P(CH3)3 on the Al/Cu-terminated (101) facet of the θ phase of CuAl2 / detailed balance with unit sticking on RPBE//rev-vdW-DF2 (remark: the same calculation in rev-vdW-DF2 missed its lab check on binding energies) / log10 of the desorption rate constant in s⁻¹ at 200 °C: 12.3 / log10 of the desorption rate constant in s⁻¹ at 300 °C: 13.0 / log10 of the desorption rate constant in s⁻¹ at 400 °C: 13.4